Simulation summary

compound & space group & system & functional & result \\
\hline
SrNbO₃ & P4/mbm, No. 127 & +1.6% uniaxial strain along [001], other dimensions held & optB88-vdW & D(E) averaged from about 0.2 eV below to about 0.2 eV above E_F 0.257 states/eV per atom \\
MnPt₄ & I4/mmm, No. 139 & - & LAK & D(E) averaged from about 0.2 eV below to about 0.2 eV above E_F 0.938 states/eV per atom; spin polarization P close to the Fermi level 42.22 %; largest single-site spin moment (m_max) 4.001 μB \\
Ba2CuTeSe6 & I4/m & at 1.5 GPa & r2SCAN meta-GGA & D(E) averaged from about 0.2 eV below to about 0.2 eV above E_F 0.232 states/eV per atom \\
ordered Sn₀.₂₅Si₀.₂₅Ge₀.₅ & R3m, No. 160 & -0.5% biaxial strain in the (10-10) plane & DFT (PBEsol) & D(E) averaged from about 0.2 eV below to about 0.2 eV above E_F 0.065 states/eV per atom; elastic strain energy 0.595 meV atom⁻¹; average in-plane stress (tensile positive) -0.666 GPa \\